| Compound | Symmetry | System | Functional | Remark | Result | experiment |
|---|---|---|---|---|---|---|
| SnGe2O6 | P-31m | - | r2SCAN meta-GGA | - | calculated density 6.538 g cm⁻³; average nearest-neighbor distance 1.909 Å; lattice constant a 4.882 Å; lattice parameter c 4.430 Å; avg. NN distance at the Sn site (6 neighbors) 2.092 Å | - |
| ordered GaP$_{0.4}$As$_{0.2}$Sb$_{0.4}$ | I$\bar{4}$m2 | (001) in-plane biaxial strain of -2% | DFT (PBEsol) | doubtful: the gap is so narrow that the bands may be inverted | conduction-band effective mass 0.04 m_0 | - |
| BaB$_6$ | Pm$\bar{3}$m | - | r2SCAN meta-GGA | - | lattice constant a 4.268 Å; calculated density 4.318 g cm⁻³; average nearest-neighbor distance 1.954 Å | a = 4.27 Å (cP7), density = 4.26 g/cm³ (CaB6 type) |
| Y$_2$CoNi$_4$Si$_3$ | P$\bar{4}$m2 | uniaxial [100] strain of -2% | PBEsol+DMFT | - | largest screened d-shell local moment in the paramagnetic phase 1.110 μB; largest instantaneous d-shell magnetic moment 1.679 μB; m*/m$_{band}$ 2.215 | - |
| Ti$_5$Co$_7$ | P$\bar{3}$m1 | - | SevenNet-l3i5 (machine-learned potential) | - | G$_{VRH}$ 49.56 GPa; isotropic Young's modulus in the Voigt–Reuss–Hill (VRH) scheme 137.0 GPa; elastic stiffness c11 279.4 GPa; elastic stiffness c12 145.4 GPa; elastic stiffness c13 146.0 GPa; elastic stiffness c33 309.8 GPa | - |
| Zr$_2$TiS$_2$Se$_4$ | P3m1 | - | DFT-LDA | doubtful: it includes the strain energy of another functional's geometry | ΔE$_f$ -1.46 eV/atom | - |
| alpha-SnS | Pnma | +1.6% biaxial strain in the (001) plane, other dimensions held | r2SCAN meta-GGA | - | average nearest-neighbor distance 2.626 Å; minimum first-shell coordination distance d$_{min}$ of Sn 2.626 Å; longest center-to-vertex distance in the Sn coordination polyhedron 2.660 Å | - |
| ordered ScHf$_{0.5}$Ti$_{0.5}$RuCo | P4mm | under +3.38% shear between [001] and [110] | CHGNet 0.3.0 (machine-learned potential) | - | E$_{strain}$ 0.866 meV/atom; shear stress component 0.557 GPa | - |
| MnCoSi | Cm | - | r2SCAN meta-GGA | not the ground state; doubtful | ΔE$_f$ -0.32 eV/atom | - |
| Cu$_4$AlGa$_2$BS$_8$ | C2 | (001) in-plane biaxial strain of -1.5% | r2SCAN meta-GGA | - | average in-plane stress (tensile positive) -2.750 GPa | - |
| Ti$_6$Sb$_2$O | C2/m | - | SevenNet-0 (machine-learned potential) | without LO-TO splitting | top zone-centre optical mode 334 cm-1 | - |
| Ti$_2$InGe | P4/mmm | - | r2SCAN meta-GGA | - | reflectance R at λ = 589 nm 59.90 %; optical constant n at 589 nm 2.802; Im(ñ) at 589 nm 3.673; optical constant n at 193 nm 1.199; Im(ñ) at 193 nm 2.800 | - |
| CaB$_2$F$_8$ | P$\bar{3}$m1 | - | DFT-LDA | - | hole effective mass (harmonic mean over directions) 5.115 m_0 | - |
| RuNi$_3$Cu$_2$ | P3m1 | - | PET-OMat-S (machine-learned potential) | - | average volume per atom 11.8 Å^3/atom | - |
| LiAg$_3$C$_4$N$_4$S$_4$ | P1 | - | DFT (PBEsol) | - | calculated density 3.374 g cm⁻³; average nearest-neighbor distance 1.518 Å; lattice constant a 6.104 Å; b lattice parameter 6.160 Å; lattice parameter c 7.743 Å; mean distance between the Li site and its first-shell neighbors 1.950 Å | - |
| C$_{14}$H$_{18}$Au$_2$Cl$_4$N$_2$ | C2/m | - | r2SCAN+D3(BJ) | - | hole effective mass (harmonic mean over directions) 1.426 m_0 | - |